Relaxed structures from a DFT study of Si on Ga's site at the Ga core of the perfect 60° dislocation in GaAs (F-43m)

They can include metastable forms and reference structures, such as a clean host or a free molecule. Learned potentials proposed many of the starting structures, and made any amorphous part.

The defect in the dipole's cell (As288Ga287Si, charge -1), relaxed in r2SCAN:
576
Lattice="18.9511 -19.7375 -0.8986 22.6495 19.7375 0.508 0 0 16.0337" pbc="T T T"
As 24.773 -0.434 -0.203
As 23.011 -3.71 0.017
Ga 18.335 -2.881 0.002
Ga 25.314 -2.861 0.017
Ga 23.177 -6.17 0.143
As 16.1 -3.756 0.087
As 20.645 -16.857 0.206
Ga 23.023 -16.022 0.204
As 23.188 -13.554 0.235
As 25.607 -10.267 0.231
Ga 20.923 -9.452 0.222
As 20.871 -6.993 0.164
As 27.963 -6.904 0.207
Ga 16.265 -6.197 0.224
As 30.359 -3.405 0.178
Ga 16.117 -16.041 0.26
As 16.272 -13.586 0.322
Ga 25.552 -12.759 0.252
Ga 18.573 -12.743 0.263
As 18.619 -10.287 0.265
Ga 27.953 -9.424 0.273
Ga 30.305 -5.961 0.272
Ga 14.062 -9.486 0.384
As 14.009 -7.063 0.389
Ga 11.646 -3.02 0.414
As 11.139 -0.645 0.384
As 11.778 -10.294 0.51
Ga 32.926 -2.723 0.457
Ga 9.473 -6.37 0.62
As 33.607 -0.334 0.616
As 7.16 -7.048 0.726
As 9.471 -3.987 0.743
As 40.434 -0.435 0.654
Ga 35.967 0.42 0.653
As 36.465 2.854 0.824
Ga 5.171 -2.854 0.874
Ga 1.202 0.443 1.043
Ga 32.127 3.964 0.989
Ga 34.43 7.036 0.954
As 5.712 -0.437 1.07
Ga 8.137 0.332 1.066
As 8.822 2.746 1.138
As 32.114 6.356 1.054
Si 30.226 0.948 1.189
Ga 29.81 10.281 1.169
As 29.83 3.25 1.272
Ga 11.357 3.454 1.268
As 11.314 6.007 1.253
Ga 13.65 6.928 1.331
Ga 27.544 7.099 1.28
As 13.656 9.45 1.276
As 27.512 9.516 1.28
Ga 16.002 10.274 1.349
As 16.064 12.76 1.346
Ga 25.33 13.594 1.343
Ga 25.446 3.741 1.429
As 18.404 6.152 1.416
As 25.304 6.19 1.376
Ga 20.71 6.982 1.416
As 20.668 9.444 1.381
Ga 22.973 10.282 1.36
As 23.027 12.74 1.38
Ga 18.424 13.558 1.391
As 18.624 16.021 1.446
As 25.504 16.046 1.417
As 14.446 -0.544 1.548
As 16.251 2.835 1.471
As 23.207 2.865 1.532
Ga 18.554 3.686 1.506
Ga 20.997 16.866 1.458
Ga 16.675 0.386 1.676
As 21.353 -0.44 1.77
As 28.298 -0.255 1.806
Ga 23.606 0.424 1.765
As 19.517 -3.718 2.029
Ga 21.793 -2.88 1.992
As 26.623 -3.611 2.063
Ga 14.933 -2.93 2.074
Ga 28.971 -2.689 2.098
Ga 19.532 -16.021 2.218
Ga 22.037 -12.728 2.239
As 22.095 -10.261 2.228
Ga 24.426 -9.438 2.225
As 17.416 -7.019 2.228
As 24.398 -6.959 2.162
Ga 19.694 -6.173 2.16
Ga 26.727 -6.1 2.184
As 17.198 -16.884 2.252
As 19.707 -13.562 2.259
Ga 15.16 -12.745 2.338
As 29.117 -10.311 2.294
Ga 17.474 -9.466 2.274
As 31.476 -6.877 2.304
As 15.19 -10.307 2.372
Ga 12.869 -6.268 2.411
Ga 33.855 -6.114 2.444
As 12.75 -3.854 2.398
Ga 10.635 -9.524 2.538
As 34.014 -3.635 2.489
Ga 32.349 0.725 2.462
As 10.612 -7.125 2.597
Ga 36.448 -2.862 2.554
As 36.981 -0.435 2.67
Ga 39.357 0.418 2.671
Ga 6.074 -6.206 2.756
Ga 8.463 -3.094 2.79
Ga 35.414 3.755 2.834
As 6.161 -3.774 2.853
As 35.517 6.187 2.933
As 2.277 -0.413 3.04
As 33.117 3.029 2.953
As 9.053 -0.726 3.092
Ga 4.653 0.438 3.073
As 5.204 2.867 3.104
Ga 7.652 3.624 3.137
Ga 30.985 7.111 3.094
As 30.961 9.515 3.149
As 7.758 6.117 3.162
Ga 10.137 6.897 3.235
As 12.668 2.707 3.312
Ga 28.721 3.949 3.304
As 28.693 6.351 3.277
Ga 12.486 10.33 3.258
Ga 26.387 10.319 3.299
As 26.423 12.752 3.335
Ga 13.149 0.236 3.432
Ga 14.988 3.638 3.432
As 14.877 6.125 3.36
As 21.878 6.162 3.43
Ga 17.207 6.967 3.406
Ga 24.157 7.007 3.383
As 17.179 9.444 3.363
As 24.11 9.458 3.359
Ga 19.509 10.263 3.385
As 19.573 12.729 3.393
Ga 21.902 13.565 3.394
Ga 24.434 16.891 3.437
As 19.764 2.858 3.538
As 26.567 2.94 3.472
Ga 22.039 3.706 3.518
As 22.1 16.023 3.452
As 17.894 -0.446 3.731
Ga 20.153 0.41 3.732
As 24.842 -0.411 3.799
Ga 27.066 0.539 3.762
As 23.022 -3.699 4.024
Ga 18.335 -2.881 4.011
Ga 25.328 -2.849 4.026
Ga 23.183 -6.163 4.149
As 16.099 -3.756 4.096
As 20.644 -16.857 4.213
Ga 23.023 -16.022 4.212
As 23.187 -13.554 4.243
As 25.606 -10.268 4.239
Ga 20.924 -9.45 4.229
As 20.875 -6.988 4.172
As 27.957 -6.907 4.212
Ga 16.264 -6.198 4.232
As 30.329 -3.418 4.182
Ga 16.097 -16.043 4.26
As 16.262 -13.587 4.328
Ga 25.551 -12.76 4.259
Ga 18.568 -12.743 4.269
As 18.619 -10.286 4.273
Ga 27.951 -9.427 4.278
Ga 30.296 -5.972 4.273
Ga 14.063 -9.487 4.392
As 14.009 -7.064 4.397
Ga 11.647 -3.021 4.424
As 11.141 -0.646 4.394
As 11.78 -10.297 4.518
Ga 32.853 -2.7 4.464
As 33.336 -0.251 4.549
Ga 9.474 -6.371 4.63
Ga 35.809 0.448 4.624
As 7.162 -7.05 4.736
As 40.438 -0.439 4.659
As 9.472 -3.988 4.752
As 36.428 2.86 4.823
Ga 5.173 -2.856 4.883
Ga 1.204 0.444 5.049
Ga 32.127 3.95 5.004
Ga 34.434 7.032 4.963
As 5.716 -0.439 5.077
Ga 8.139 0.331 5.074
As 8.823 2.746 5.146
As 32.123 6.344 5.069
As 29.885 3.136 5.243
Ga 29.813 10.279 5.18
Ga 11.357 3.454 5.276
As 11.314 6.006 5.261
Ga 13.65 6.929 5.339
Ga 27.549 7.101 5.297
As 13.655 9.45 5.283
As 27.514 9.516 5.293
As 18.404 6.151 5.426
As 25.305 6.198 5.392
Ga 20.711 6.981 5.429
As 20.669 9.442 5.391
Ga 16.002 10.274 5.356
Ga 22.974 10.28 5.371
As 23.029 12.737 5.389
As 16.065 12.76 5.351
Ga 18.425 13.558 5.398
Ga 25.332 13.591 5.357
As 25.506 16.043 5.426
As 16.253 2.835 5.482
As 23.201 2.864 5.546
Ga 18.557 3.685 5.517
Ga 25.432 3.752 5.471
As 18.624 16.02 5.45
Ga 20.997 16.862 5.464
As 14.446 -0.544 5.559
Ga 16.675 0.386 5.688
As 21.369 -0.438 5.773
As 28.261 -0.352 5.815
Ga 23.628 0.425 5.761
As 19.522 -3.715 6.036
Ga 21.799 -2.879 6
As 26.605 -3.648 6.075
Ga 14.933 -2.931 6.083
Ga 28.953 -2.762 6.129
Ga 30.245 0.915 6.108
Ga 19.522 -16.023 6.22
Ga 22.032 -12.732 6.246
As 22.089 -10.266 6.236
Ga 24.42 -9.448 6.233
As 17.42 -7.015 6.236
As 24.388 -6.972 6.17
Ga 19.698 -6.17 6.168
Ga 26.716 -6.127 6.195
As 17.182 -16.884 6.251
As 19.701 -13.564 6.265
Ga 15.171 -12.735 6.35
As 29.117 -10.31 6.301
Ga 17.478 -9.462 6.283
As 31.474 -6.875 6.308
As 15.195 -10.299 6.381
Ga 12.869 -6.27 6.42
Ga 33.852 -6.105 6.44
As 12.751 -3.856 6.407
Ga 10.636 -9.528 6.547
As 34.009 -3.618 6.468
As 10.612 -7.128 6.606
Ga 36.444 -2.853 6.55
As 36.924 -0.417 6.62
Ga 39.324 0.421 6.646
Ga 32.564 0.72 6.724
Ga 6.074 -6.21 6.766
Ga 8.463 -3.096 6.799
As 6.16 -3.777 6.862
Ga 35.446 3.78 6.859
As 35.53 6.205 6.948
As 2.284 -0.413 7.042
As 33.158 3.076 6.984
As 9.051 -0.728 7.102
Ga 4.658 0.439 7.078
As 5.206 2.868 7.111
Ga 7.653 3.624 7.144
Ga 30.993 7.104 7.106
As 7.759 6.117 7.169
Ga 10.138 6.898 7.243
As 30.963 9.509 7.159
As 12.666 2.706 7.32
Ga 28.76 3.918 7.269
As 28.708 6.324 7.278
Ga 12.486 10.331 7.265
Ga 26.392 10.308 7.317
As 26.424 12.745 7.347
Ga 13.146 0.234 7.44
Ga 14.986 3.638 7.44
As 14.876 6.124 7.368
As 21.881 6.159 7.442
Ga 17.205 6.965 7.413
Ga 24.16 7.009 7.4
As 17.179 9.441 7.369
As 24.11 9.458 7.372
Ga 19.508 10.262 7.392
As 19.573 12.727 7.399
Ga 21.902 13.564 7.401
Ga 24.436 16.893 7.442
As 26.596 2.918 7.475
Ga 22.042 3.702 7.537
As 22.103 16.021 7.456
As 19.767 2.857 7.55
As 17.905 -0.444 7.739
Ga 20.169 0.411 7.74
As 24.825 -0.43 7.815
Ga 27.047 0.5 7.778
As 23.018 -3.705 8.035
Ga 18.338 -2.88 8.019
Ga 25.327 -2.866 8.042
As 16.101 -3.755 8.104
As 20.641 -16.856 8.215
Ga 23.021 -16.022 8.216
As 23.186 -13.555 8.249
As 25.605 -10.27 8.247
Ga 20.924 -9.451 8.239
As 20.873 -6.99 8.181
As 27.958 -6.913 8.223
Ga 16.266 -6.196 8.24
Ga 23.18 -6.168 8.16
As 30.341 -3.428 8.204
Ga 16.11 -16.04 8.275
As 16.268 -13.584 8.339
Ga 25.551 -12.761 8.267
Ga 18.572 -12.742 8.279
As 18.619 -10.286 8.282
Ga 27.952 -9.431 8.287
Ga 30.302 -5.981 8.285
Ga 14.064 -9.486 8.402
As 14.01 -7.063 8.406
Ga 11.645 -3.023 8.432
As 11.139 -0.648 8.403
As 11.781 -10.296 8.529
Ga 32.891 -2.737 8.48
Ga 9.473 -6.375 8.639
As 40.432 -0.434 8.635
As 7.161 -7.056 8.745
As 33.526 -0.321 8.675
Ga 35.927 0.439 8.67
As 9.471 -3.991 8.761
As 36.449 2.867 8.846
Ga 5.172 -2.854 8.89
Ga 1.201 0.445 9.041
Ga 32.129 3.951 9.039
Ga 34.435 7.033 8.979
As 5.714 -0.438 9.085
Ga 8.138 0.332 9.083
As 32.125 6.345 9.087
As 8.822 2.746 9.154
Ga 29.813 10.27 9.19
As 29.889 3.121 9.262
Ga 11.356 3.454 9.284
As 11.313 6.007 9.269
Ga 13.649 6.929 9.347
Ga 27.569 7.057 9.314
As 13.654 9.45 9.291
As 27.522 9.484 9.303
As 16.064 12.761 9.348
As 18.402 6.151 9.433
As 25.314 6.183 9.4
Ga 20.708 6.982 9.436
As 20.666 9.443 9.399
Ga 16.001 10.274 9.358
Ga 22.97 10.282 9.38
As 23.027 12.74 9.398
Ga 18.424 13.56 9.4
Ga 25.329 13.597 9.361
As 18.626 16.023 9.443
As 25.504 16.047 9.433
As 16.25 2.835 9.489
Ga 18.553 3.685 9.525
Ga 25.464 3.737 9.485
Ga 20.999 16.866 9.465
As 14.445 -0.545 9.565
As 23.222 2.86 9.557
Ga 16.674 0.385 9.692
As 21.378 -0.437 9.788
As 28.282 -0.354 9.834
Ga 23.642 0.42 9.79
As 19.521 -3.715 10.045
Ga 21.798 -2.879 10.011
As 26.61 -3.651 10.089
Ga 14.932 -2.931 10.09
Ga 28.96 -2.764 10.147
Ga 30.295 0.886 10.095
Ga 19.535 -16.02 10.23
As 22.091 -10.266 10.245
Ga 24.422 -9.448 10.242
As 17.419 -7.015 10.245
As 24.389 -6.973 10.18
Ga 19.697 -6.17 10.177
Ga 26.717 -6.129 10.206
As 17.203 -16.881 10.263
As 19.707 -13.562 10.275
Ga 22.036 -12.731 10.255
As 29.116 -10.313 10.311
Ga 17.478 -9.462 10.292
As 31.475 -6.882 10.321
Ga 15.172 -12.735 10.361
As 15.195 -10.3 10.391
Ga 12.868 -6.271 10.429
Ga 33.859 -6.131 10.449
As 12.75 -3.857 10.415
As 34.034 -3.656 10.48
Ga 10.634 -9.53 10.558
As 10.611 -7.13 10.615
Ga 36.469 -2.867 10.559
As 37.031 -0.442 10.638
Ga 39.39 0.419 10.657
Ga 32.612 0.713 10.737
Ga 6.073 -6.206 10.771
Ga 8.462 -3.094 10.807
As 6.159 -3.774 10.869
Ga 35.446 3.779 10.878
As 2.272 -0.409 11.045
As 33.158 3.076 11.017
As 35.532 6.204 10.962
As 9.05 -0.727 11.11
Ga 4.649 0.44 11.084
As 5.202 2.868 11.118
Ga 30.991 7.098 11.125
Ga 7.651 3.623 11.152
As 7.757 6.116 11.178
As 30.962 9.504 11.171
As 12.666 2.707 11.329
As 28.724 6.274 11.302
Ga 10.136 6.896 11.252
Ga 12.486 10.326 11.275
Ga 26.388 10.315 11.308
As 26.422 12.75 11.348
Ga 13.147 0.235 11.447
Ga 14.986 3.638 11.448
Ga 28.813 3.848 11.367
As 14.875 6.126 11.376
As 21.879 6.159 11.445
Ga 17.204 6.968 11.421
Ga 24.159 7.004 11.403
As 17.177 9.445 11.375
As 24.11 9.456 11.376
Ga 19.506 10.265 11.399
As 19.57 12.731 11.405
Ga 21.899 13.568 11.407
Ga 24.433 16.896 11.45
As 26.615 2.906 11.499
Ga 22.043 3.702 11.537
As 22.1 16.027 11.462
As 19.766 2.858 11.553
As 17.896 -0.447 11.743
Ga 20.155 0.41 11.742
As 24.864 -0.423 11.838
Ga 27.108 0.496 11.831
As 23.02 -3.704 12.043
Ga 18.335 -2.882 12.027
As 16.099 -3.757 12.112
Ga 25.328 -2.865 12.055
As 20.646 -16.855 12.227
Ga 23.024 -16.022 12.227
Ga 20.925 -9.451 12.247
As 20.873 -6.99 12.189
As 27.959 -6.912 12.234
Ga 16.263 -6.199 12.249
Ga 23.181 -6.167 12.169
As 30.347 -3.425 12.218
Ga 16.12 -16.039 12.284
As 16.274 -13.584 12.348
As 23.188 -13.555 12.259
Ga 25.552 -12.761 12.276
Ga 18.576 -12.741 12.288
As 18.621 -10.285 12.291
As 25.606 -10.27 12.256
Ga 27.953 -9.43 12.297
Ga 30.303 -5.975 12.296
Ga 14.059 -9.491 12.411
As 14.008 -7.066 12.415
Ga 11.646 -3.021 12.44
As 11.139 -0.646 12.41
As 11.776 -10.306 12.538
Ga 32.912 -2.758 12.477
Ga 9.473 -6.371 12.646
As 33.642 -0.373 12.612
As 40.45 -0.436 12.663
Ga 36 0.429 12.654
As 7.16 -7.048 12.751
As 9.471 -3.987 12.768
Ga 5.169 -2.854 12.898
As 36.465 2.865 12.854
Ga 34.423 7.02 12.991
As 5.707 -0.436 13.093
Ga 8.133 0.332 13.09
Ga 1.21 0.445 13.06
Ga 32.083 3.914 13.076
As 32.115 6.316 13.101
As 8.82 2.746 13.163
Ga 29.809 10.281 13.193
Ga 11.355 3.454 13.293
As 11.312 6.006 13.278
Ga 27.551 7.09 13.29
As 13.654 9.45 13.302
As 27.513 9.509 13.294
As 29.904 2.953 13.365
As 18.402 6.153 13.441
As 25.31 6.182 13.401
Ga 13.648 6.929 13.356
Ga 20.709 6.983 13.442
As 20.666 9.445 13.406
Ga 16.002 10.27 13.371
Ga 22.971 10.284 13.384
As 23.025 12.742 13.404
As 16.066 12.755 13.364
Ga 18.426 13.555 13.412
Ga 25.328 13.596 13.368
As 25.501 16.048 13.441
As 16.251 2.836 13.496
Ga 18.554 3.687 13.53
Ga 25.455 3.731 13.491
As 18.633 16.017 13.461
Ga 21.004 16.866 13.478
As 14.446 -0.543 13.574
As 23.211 2.862 13.557
Ga 16.675 0.386 13.701
As 21.358 -0.441 13.783
Ga 23.614 0.42 13.775
As 28.336 -0.343 13.895
Ga 21.794 -2.881 14.016
As 19.518 -3.717 14.053
As 26.605 -3.656 14.097
Ga 14.933 -2.93 14.099
Ga 28.947 -2.744 14.15
Ga 19.535 -16.022 14.241
As 24.386 -6.977 14.188
Ga 19.696 -6.172 14.185
Ga 26.711 -6.129 14.213
As 17.203 -16.883 14.275
As 19.707 -13.564 14.285
Ga 22.036 -12.733 14.264
As 22.09 -10.268 14.254
As 29.117 -10.31 14.321
Ga 17.478 -9.462 14.3
Ga 24.42 -9.45 14.25
As 17.418 -7.016 14.253
As 31.476 -6.876 14.332
Ga 15.174 -12.736 14.367
As 15.195 -10.3 14.399
Ga 12.869 -6.268 14.436
As 12.751 -3.855 14.423
Ga 33.86 -6.126 14.463
As 34.035 -3.651 14.497
Ga 10.634 -9.524 14.563
As 10.612 -7.124 14.622
Ga 36.468 -2.865 14.571
Ga 32.693 0.616 14.608
As 37.022 -0.441 14.668
Ga 39.382 0.417 14.679
Ga 30.331 0.776 14.678
Ga 6.072 -6.206 14.78
Ga 8.461 -3.094 14.815
As 6.158 -3.773 14.877
Ga 35.446 3.776 14.884
As 33.18 3.019 15.006
As 35.536 6.201 14.967
As 9.05 -0.726 15.117
As 2.275 -0.41 15.065
Ga 4.651 0.439 15.098
As 5.204 2.868 15.129
Ga 30.974 7.118 15.113
Ga 7.651 3.624 15.162
As 7.758 6.117 15.187
As 30.96 9.52 15.174
As 12.666 2.707 15.337
Ga 28.761 3.958 15.252
As 28.685 6.357 15.289
Ga 10.137 6.898 15.261
Ga 12.486 10.331 15.285
Ga 26.389 10.313 15.317
As 14.876 6.125 15.385
Ga 17.205 6.967 15.431
Ga 24.16 7.008 15.404
As 17.178 9.444 15.388
As 24.109 9.459 15.382
Ga 19.508 10.265 15.409
As 19.571 12.73 15.418
As 26.422 12.749 15.356
Ga 21.9 13.567 15.418
Ga 13.147 0.236 15.456
As 26.611 2.901 15.49
Ga 14.987 3.638 15.456
Ga 22.038 3.702 15.542
As 21.88 6.16 15.452
As 22.099 16.026 15.477
Ga 24.433 16.895 15.461
As 19.763 2.858 15.561
As 17.899 -0.446 15.753
Ga 20.16 0.411 15.751
Ga 27.002 0.449 15.777
